First-principles data

| Formula | Symmetry | Functional | Wavelength (dip in reflectance) [nm] | Reflectance (dip in reflectance) [%] |
|---|---|---|---|---|
| tetragonal RhNiTi6 | #139 | r²SCAN | 510 | 49 |